Calculated properties

Formula; System; Functional; Remark; Result
gaseous MgCl(NEt2); name: chloro(diethylamido)magnesium; G0W0@ωB97X-D3(BJ)//ωB97X-D3(BJ); not checked against measurements; "binding energy of occupied level 8, counted from the highest, with levels of like energy grouped 14.1 eV; binding energy of occupied level 9, counted from the highest, with levels of like energy grouped 14.8 eV; binding energy of occupied level 10, counted from the highest, with levels of like energy grouped 15.5 eV; binding energy of occupied level 11, counted from the highest, with levels of like energy grouped 16.1 eV; binding energy of occupied level 12, counted from the highest, with levels of like energy grouped 16.2 eV; binding energy of occupied level 13, counted from the highest, with levels of like energy grouped 19.2 eV"
gaseous MgCp(iPr); name: (cyclopentadienyl)(isopropyl)magnesium; ωB97M-V//ωB97X-D3(BJ); -; "C 2p contribution to the orbital from which the electron is removed in vertical ionisation 66 %; H 1s contribution to the orbital from which the electron is removed in vertical ionisation 16 %; Mg 3s contribution to the orbital from which the electron is removed in vertical ionisation 12 %; √⟨r²⟩ of the orbital emptied upon vertical ionization 1.7 angstrom"